Computed values

Within LDA, a neutral interstitial H atom in FeNbS4 [P-6m2] (24-atom simulation cell, with respect to the elemental phases) (remark: doubtful: it includes the strain energy of another functional's geometry) is found to have a defect formation enthalpy ΔH_f of 0.94 eV.
A neutral Se interstitial in TaNb3Se8 [P3m1] (36-atom simulation cell, with respect to the elemental phases) was studied in MACE-MPA-0 (machine-learned potential) (remark: doubtful: it includes the strain energy of another functional's geometry), where its defect formation enthalpy ΔH_f equals 2.50 eV.
A neutral interstitial Cu atom in 2H-germanium (48-atom simulation cell, with respect to the elemental phases) was studied in PBEsol, where its defect formation enthalpy ΔH_f equals 1.62 eV.
A neutral vacant Pt site in LiCdPtSn [F-43m] (32-atom simulation cell, with respect to the elemental phases) was studied in PBEsol, where its defect formation enthalpy ΔH_f equals 1.76 eV.
Within PET-MAD-S 1.6 (machine-learned potential), a neutral Mo-on-Al antisite (next to 8 Al, 1 Mo and 3 Ti) in TiMoAl6 [C2/m] (24-atom cell, from the pure elements) is found to have a defect formation enthalpy ΔH_f of 1.03 eV.
A neutral vacant Ni site (11-fold site) in Co3Ni3P4 [Pmm2] (30-atom simulation cell, with respect to the elemental phases) was studied in r2SCAN, where its defect formation enthalpy ΔH_f equals 1.18 eV.
A neutral vacant Bi site in Rb2Mg2SbBi [P4mm] (24-atom simulation cell, with respect to the elemental phases) was studied in PET-OMAD-S (machine-learned potential), where its defect formation enthalpy ΔH_f equals 2.58 eV.
Within LDA, a neutral Si-on-Ge antisite (site 2 of 2) in Ge2SiN4 [P21/m] (28-atom cell, from the pure elements) (remark: doubtful: it includes the strain energy of another functional's geometry) is found to have a defect formation enthalpy ΔH_f of -2.41 eV.
A neutral Ga-on-In antisite in InGaAl2O6 [R3] (40-atom simulation cell, with respect to the elemental phases) was studied in PBE (remark: doubtful: it includes the strain energy of another functional's geometry), where its defect formation enthalpy ΔH_f equals -0.99 eV.
Within rev-vdW-DF2, a neutral interstitial C atom in ferric iodide [P-31m] (24-atom cell, Fe-rich growth conditions) is found to have a defect formation enthalpy ΔH_f of 2.19 eV.
Within r2SCAN, a neutral Si-on-Pt antisite in Pt2Si3 [P63/mmc] (30-atom cell, Pt-rich growth conditions) is found to have a defect formation enthalpy ΔH_f of 3.27 eV.
Within PET-OMat-S (machine-learned potential), a neutral Si-on-Ge antisite (site 11 of 11) in Ge11Si [P1] (24-atom cell, Si-rich) is found to have a defect formation enthalpy ΔH_f of 0.07 eV.
A neutral vacant Zn site in zinc(II) selenide (32-atom cell, Se-rich growth conditions) was studied in LDA (remark: doubtful: it includes the strain energy of another functional's geometry), where its defect formation enthalpy ΔH_f equals 2.20 eV.
A neutral Si-on-Ge antisite in SnSiGe2 [I-42d] (-3% biaxial (001) strain, 32-atom supercell, elemental reference states) was studied in revPBE+D3(BJ) (remark: doubtful: it includes the strain energy of another functional's geometry), where its defect formation enthalpy ΔH_f equals 0.09 eV.
A neutral Te-on-Se antisite in a sheet of WSeTe (36-atom simulation cell, with respect to the elemental phases) was studied in PBEsol (remark: doubtful: it includes the strain energy of another functional's geometry), where its defect formation enthalpy ΔH_f equals 0.59 eV.
A neutral Zn-on-Mg antisite in Mg3ZnO4 [Pm-3m] (32-atom simulation cell, with respect to the elemental phases) was studied in SevenNet-l3i5 (machine-learned potential), where its defect formation enthalpy ΔH_f equals 2.81 eV.
A neutral vacant Al site (next to 1 Al and 3 Se) in a sheet of Al2SeS (36-atom simulation cell, with respect to the elemental phases) was studied in PET-OMat-S+D3(BJ) (machine-learned potential), where its defect formation enthalpy ΔH_f equals 1.87 eV.
Within rev-vdW-DF2, a neutral vacant Mo site in MoSi3C4 [P3m1] (32-atom simulation cell, with respect to the elemental phases) (remark: doubtful: it includes the strain energy of another functional's geometry) is found to have a defect formation enthalpy ΔH_f of 2.65 eV.
Within r2SCAN, a neutral In-on-Sb antisite in InAlSb2 [I-42d] (32-atom simulation cell, with respect to the elemental phases) (remark: doubtful: it includes the strain energy of another functional's geometry) is found to have a defect formation enthalpy ΔH_f of 1.56 eV.
Within PBE+D3(BJ), a neutral Se-on-S antisite in NbMoSSe3 [P3m1] (24-atom cell, from the pure elements) is found to have a defect formation enthalpy ΔH_f of 0.51 eV.
A neutral Ga-on-Al antisite (site 3 of 3) in GaAl5N6 [R3] (48-atom simulation cell, with respect to the elemental phases) was studied in PW91 (remark: doubtful: it includes the strain energy of another functional's geometry), where its defect formation enthalpy ΔH_f equals 2.01 eV.
A neutral S-on-Mo antisite (site 2 of 2) in TiMo2ReS8 [Pmm2] (24-atom cell, from the pure elements) was studied in MACE-MPA-0 (machine-learned potential) (remark: doubtful: it includes the strain energy of another functional's geometry), where its defect formation enthalpy ΔH_f equals 4.78 eV.
Within rev-vdW-DF2, a neutral interstitial O atom in HfMoSe3Te [P3m1] (24-atom simulation cell, with respect to the elemental phases) is found to have a defect formation enthalpy ΔH_f of -3.59 eV.
Within PBE, a neutral vacant O site (site 3 of 5) in CdZn4O5 [Cm] (30-atom simulation cell, with respect to the elemental phases) is found to have a defect formation enthalpy ΔH_f of 2.64 eV.